First-principles data

At the PET-OMat-S (machine-learned potential) level, a V_Ta⁰ center in CoIrTa4 in P4/mcc (pure-element reservoirs, 24-atom supercell) shows a defect formation energy of 3.19 eV.
At the EAM (force field) level, the (10-11) surface plane of nickel in R-3m (10.5 Å slab) shows a surface energy of 1.51 J/m². When Ni (Fm-3m) is measured, the mean surface energy is 1.82 J/m².